gas-phase reaction Fe(MeCp)2 → Fe(MeCp) + MeCp by CCSD(T)//PBE0-D3(BJ) (remark: not checked against measurements; a ground state's spin is unsure; a large T1 diagnostic) => bond dissociation enthalpy (BDE) at 298 K 492.1 kJ/mol
the gas-phase reaction FeCpMe(CO)2 → FeCp(CO)2 + Me by PBE0-D3(BJ) => bond dissociation enthalpy (BDE) at 298 K 169.4 kJ/mol, entropy change of the reaction at 298 K and 1 bar 174 J/(mol K)
gas-phase reaction Al(SiMe3)3 → Al(SiMe3)2 + SiMe3 by ωB97M-V//PBE0-D3(BJ) (remark: not checked against measurements) => bond dissociation enthalpy (BDE) at 298 K 282.0 kJ/mol, Gibbs free energy change of the reaction at 298 K and 1 bar 230 kJ/mol, Gibbs free energy change of the reaction at 500 K and 1 bar 193 kJ/mol, Gibbs free energy change of the reaction at 700 K and 1 bar 155 kJ/mol
gas-phase reaction SbCl3(PH3) → SbCl3 + PH3 by ωB97M(2)//PBE0-D3(BJ) (remark: not checked against measurements; a ligand is only loosely held) => bond dissociation enthalpy (BDE) at 298 K 13.4 kJ/mol
gas-phase reaction IrCp(CO)(NCMe) → IrCp(NCMe) + CO, NCMe: acetonitrile by ωB97M(2)//PBE0-D3(BJ) (remark: not checked against measurements) => bond dissociation enthalpy (BDE) at 298 K 281.2 kJ/mol
gas-phase reaction ZnCl(dmae) → ZnCl + dmae, dmae: 2-dimethylaminoethoxo by ωB97M-V//PBE0-D3(BJ) (remark: not checked against measurements; unsure, as CCSD(T) disagrees) => bond dissociation enthalpy (BDE) at 298 K 410.9 kJ/mol, Gibbs free energy change of the reaction at 298 K and 1 bar 357 kJ/mol, Gibbs free energy change of the reaction at 500 K and 1 bar 319 kJ/mol, Gibbs free energy change of the reaction at 700 K and 1 bar 281 kJ/mol
gas-phase reaction SnH2(PMe3) → SnH2 + PMe3 by ωB97M-V//PBE0-D3(BJ) (remark: not checked against measurements) => bond dissociation enthalpy (BDE) at 298 K 110.7 kJ/mol, Gibbs free energy change of the reaction at 298 K and 1 bar 70 kJ/mol, Gibbs free energy change of the reaction at 500 K and 1 bar 42 kJ/mol, Gibbs free energy change of the reaction at 700 K and 1 bar 14 kJ/mol
gas-phase reaction BCl2(OEt) → BCl2 + OEt by ωB97M-V//PBE0-D3(BJ) (remark: not checked against measurements) => bond dissociation enthalpy (BDE) at 298 K 570.3 kJ/mol, Gibbs free energy change of the reaction at 298 K and 1 bar 514 kJ/mol, Gibbs free energy change of the reaction at 500 K and 1 bar 475 kJ/mol, Gibbs free energy change of the reaction at 700 K and 1 bar 436 kJ/mol
gas-phase reaction SnEt4 → SnEt3 + Et by ωB97M-V//PBE0-D3(BJ) => bond dissociation enthalpy (BDE) at 298 K 271.3 kJ/mol, Gibbs free energy change of the reaction at 298 K and 1 bar 213 kJ/mol, Gibbs free energy change of the reaction at 500 K and 1 bar 171 kJ/mol, Gibbs free energy change of the reaction at 700 K and 1 bar 130 kJ/mol
gas-phase reaction SiCl2 → SiCl + Cl by PBE0-D3(BJ) => bond dissociation enthalpy (BDE) at 298 K 430.3 kJ/mol, entropy change of the reaction at 298 K and 1 bar 121 J/(mol K)
gas-phase reaction ZnClI → ZnCl + I by ωB97M(2)//PBE0-D3(BJ) => bond dissociation enthalpy (BDE) at 298 K 318.5 kJ/mol
the gas-phase reaction SnMe3(OEt) → SnMe2(OEt) + Me by ωB97M(2)//PBE0-D3(BJ) => bond dissociation enthalpy (BDE) at 298 K 293.5 kJ/mol
gas-phase reaction ZnMe(dmae) → ZnMe + dmae, dmae: 2-dimethylaminoethoxo by r²SCAN-D4//PBE0-D3(BJ) (remark: not checked against measurements) => bond dissociation enthalpy (BDE) at 298 K 370.5 kJ/mol
the gas-phase reaction VO(NH2)3 → VO(NH2)2 + NH2 by r²SCAN-D4//PBE0-D3(BJ) (remark: not checked against measurements) => bond dissociation enthalpy (BDE) at 298 K 315.3 kJ/mol
gas-phase reaction Rh(EtCp)(cod) → Rh(EtCp) + cod, cod: 1,5-cyclooctadiene by r²SCAN-D4//PBE0-D3(BJ) (remark: not checked against measurements) => bond dissociation enthalpy (BDE) at 298 K 386.1 kJ/mol
gas-phase reaction AlBr3(thf) → AlBr3 + THF, thf: tetrahydrofuran by CCSD(T)//PBE0-D3(BJ) => bond dissociation enthalpy (BDE) at 298 K 153.2 kJ/mol